We ran r2SCAN on Cu (copper) (space group No. 225) (under a constant hydrostatic pressure of 8 GPa, in tension along [100], other stresses relaxed, stress and strain counted from the hydrostatic state) (remark: past the first instability in r2SCAN) and found that its true stress at 40% tensile strain is 35.9 GPa, its true stress at 42.5% tensile strain is 35.8 GPa, its true stress at 45% tensile strain is 35.4 GPa and its true stress at 47.5% tensile strain is 34.9 GPa.

When Si (silicon) (space group No. 227) (in tension along [210], other stresses relaxed) is calculated with PBEsol, the true stress at 1% tensile strain is 1.44 GPa, the true stress at 2.5% tensile strain is 3.51 GPa, the true stress at 5% tensile strain is 6.85 GPa, the true stress at 7.5% tensile strain is 9.90 GPa, the true stress at 10% tensile strain is 12.5 GPa and the true stress at 12.5% tensile strain is 14.7 GPa.

When TaN (tantalum nitride) (space group No. 187) (WC-type structure, under a constant hydrostatic tension of 2 GPa, in tension along [2-1-10], other stresses relaxed, stress and strain counted from the hydrostatic state) is calculated with PBEsol, the true stress at 1% tensile strain is 5.57 GPa, the true stress at 2.5% tensile strain is 13.5 GPa, the true stress at 5% tensile strain is 25.3 GPa, the true stress at 7.5% tensile strain is 35.3 GPa, the true stress at 10% tensile strain is 43.5 GPa and the true stress at 12.5% tensile strain is 50.2 GPa.

When Ir (iridium) (space group No. 225) (in tension along [210], other stresses relaxed) is calculated with PBEsol, the true stress at 1% tensile strain is 5.54 GPa, the true stress at 2.5% tensile strain is 13.1 GPa, the true stress at 5% tensile strain is 23.4 GPa and the true stress at 7.5% tensile strain is 30.7 GPa.

We ran RPBE on Fe (iron) (space group No. 229) (in tension along [111], other stresses relaxed) (remark: functionals differ widely for this metal) and found that its true stress at 1% tensile strain is 1.96 GPa, its true stress at 2.5% tensile strain is 4.02 GPa, its true stress at 5% tensile strain is 6.97 GPa, its true stress at 7.5% tensile strain is 10.3 GPa, its true stress at 10% tensile strain is 13.8 GPa and its true stress at 12.5% tensile strain is 16.9 GPa.

We ran RPBE on GaP (gallium phosphide) (space group No. 216) (in tension along [100], other stresses relaxed) and found that its true stress at 1% tensile strain is 0.91 GPa, its true stress at 2.5% tensile strain is 2.34 GPa, its true stress at 5% tensile strain is 4.81 GPa, its true stress at 7.5% tensile strain is 7.29 GPa, its true stress at 10% tensile strain is 9.75 GPa and its true stress at 12.5% tensile strain is 12.1 GPa.

We ran RPBE on BaTiO3 (barium titanate) (space group No. 99) (tetragonal perovskite structure, in tension along [100], other stresses relaxed) (remark: in r2SCAN the structure is unstable, or nearly so, even before it's strained) and found that its true stress at 1% tensile strain is 1.32 GPa, its true stress at 2.5% tensile strain is 3.36 GPa, its true stress at 5% tensile strain is 6.50 GPa, its true stress at 7.5% tensile strain is 9.13 GPa, its true stress at 10% tensile strain is 11.2 GPa and its true stress at 12.5% tensile strain is 12.9 GPa.

We ran RPBE on GaN (gallium nitride) (space group No. 186) (wurtzite structure, in tension along [0001], other stresses relaxed) and found that its true stress at 13.8% tensile strain is 25.7 GPa and its true stress at 15% tensile strain is 23.8 GPa.

We ran PBEsol on InP (indium phosphide) (space group No. 216) (in tension along [111], other stresses relaxed) and found that its true stress at 1% tensile strain is 1.06 GPa, its true stress at 2.5% tensile strain is 2.65 GPa, its true stress at 5% tensile strain is 5.20 GPa, its true stress at 7.5% tensile strain is 7.56 GPa, its true stress at 10% tensile strain is 9.62 GPa and its true stress at 12.5% tensile strain is 11.2 GPa.

We ran r2SCAN on an ordered alloy with P on 1 of 8 As sites in GaAs (space group F-43m) (neutral Ga8As7P cell of symmetry F-43m, in tension along [111], other stresses relaxed) and found that its true stress at 1% tensile strain is 1.44 GPa, its true stress at 2.5% tensile strain is 3.49 GPa, its true stress at 5% tensile strain is 6.64 GPa, its true stress at 7.5% tensile strain is 9.34 GPa, its true stress at 10% tensile strain is 11.5 GPa and its true stress at 12.5% tensile strain is 12.9 GPa.

When Al (aluminum) (space group No. 225) (in tension along [111], other stresses relaxed) is calculated with PBEsol, the true stress at 15% tensile strain is 9.53 GPa.

We ran RPBE on ordered Sc-for-Al substitution (1 per 6 Al sites) in AlN (aluminum nitride) (space group No. 186) (wurtzite structure, neutral Al5ScN6 cell of symmetry P31m, in tension along [0001], other stresses relaxed) and found that its true stress at 1% tensile strain is 2.33 GPa, its true stress at 2.5% tensile strain is 5.99 GPa, its true stress at 5% tensile strain is 12.3 GPa, its true stress at 7.5% tensile strain is 18.4 GPa, its true stress at 10% tensile strain is 24.0 GPa and its true stress at 12.5% tensile strain is 28.6 GPa.

We ran PBEsol on Ge (germanium) (space group No. 227) (in uniaxial strain normal to (100), lateral lattice held) and found that its true stress at 18% tensile strain is 14.0 GPa, its true stress at 21% tensile strain is 15.0 GPa, its true stress at 24% tensile strain is 15.9 GPa, its true stress at 27% tensile strain is 16.4 GPa, its true stress at 30% tensile strain is 16.5 GPa and its true stress at 33% tensile strain is 16.4 GPa.

We ran PBEsol on Co (cobalt) (space group No. 194) (under a constant hydrostatic tension of 2 GPa, in tension along [2-1-10], other stresses relaxed, stress and strain counted from the hydrostatic state) and found that its true stress at 1% tensile strain is 2.87 GPa, its true stress at 2.5% tensile strain is 6.56 GPa, its true stress at 5% tensile strain is 10.8 GPa, its true stress at 6.2% tensile strain is 12.1 GPa, its true stress at 7.5% tensile strain is 12.8 GPa and its true stress at 8.4% tensile strain is 12.8 GPa.

We ran PBEsol on WSi2 (tungsten disilicide) (space group No. 139) (C11b structure, in tension along [001], other stresses relaxed) and found that its true stress at 1% tensile strain is 5.04 GPa, its true stress at 2.5% tensile strain is 11.7 GPa, its true stress at 5% tensile strain is 20.7 GPa and its true stress at 7.5% tensile strain is 27.4 GPa.

When RuAl (space group Pm-3m) (in tension along [221], other stresses relaxed) is calculated with PBEsol (remark: past the first instability in r2SCAN), the true stress at 15% tensile strain is 25.7 GPa, the true stress at 17.5% tensile strain is 26.4 GPa, the true stress at 20% tensile strain is 26.4 GPa, the true stress at 22.5% tensile strain is 26.1 GPa and the true stress at 25% tensile strain is 25.8 GPa.